Computed values

Calculations on PbSrNb2O6(100) (I-42m) (11.5 Å thick) with GGA-PBE yield a WF of 3.09 eV.
Calculations on the (010) surface of Sn2PbSi (P21/m) (8.9 Å film) with r²SCAN yield a WF of 4.58 eV.
Calculations on the (0001) surface of germanium (Ge) (P63/mmc) (7.4 Å thick) with WC yield a WF of 3.65 eV. When Ge (Fd-3m) is measured, the work function is 4.62 eV (mean of literature values).
With GGA-PBE, we obtain for the (10-10) surface of TaW2 (P-3m1) (15.8 Å film) a WF of 4.16 eV.
Calculations on a (001) film of In (about 11 Å thick) with LDA yield a WF of 4.27 eV.
Calculations on a freestanding sheet of ReSTe (P63mc) (2-layer) with PBE+rVV10L (remark: doubtful) yield a WF of 3.87 eV.
Calculations on RuNiAl2(110) (P4/mmm) (12.6 Å thick) with GGA-PBEsol yield a WF of 4.87 eV.
Calculations on a freestanding sheet of NbBiCl (P3m1) (3-layer) with rev-vdW-DF2 yield a WF of 4.07 eV.
Calculations on the (111) surface of molybdenum (Mo) (Im-3m) (6.3 Å thick) with GGA-PBE yield a WF of 3.92 eV. Experiment gives it a work function of 4.55 eV (bcc, single crystal, (111) face).
With GGA-PBEsol, we obtain for MgAl2Si2(11-20) (P-3m1) (6.1 Å thick) a WF of 4.70 eV.
With GGA-PBE, we obtain for a (0001) film of Zn (about 7 Å thick, with Ag for the outermost Zn) (remark: doubtful) a WF of 4.55 eV.
Calculations on HfMoN2(11-20) (P-6m2) (10.8 Å thick) with GGA-PBEsol yield a WF of 3.21 eV.